Simulation summary

With r2SCAN meta-GGA, we obtain for indium(I) sulfide (R3̄m, rhombohedral) an electronic DOS in a window of about ±0.4 eV centered on the Fermi energy of 0.302 states/eV per atom.
With SOGGA11, we obtain for ScPO₃ (R3m, rhombohedral) a volume of 16 A^3/atom.